DFT results

fluorite-type NbH₂ by r2SCAN with the coupling to phonons -> r2SCAN Sommerfeld coefficient 3.12 mJ/(mol K²)
TaH₂ [Fm3̄m, #225] by r2SCAN with the coupling to phonons -> r2SCAN Sommerfeld coefficient 4.36 mJ/(mol K²)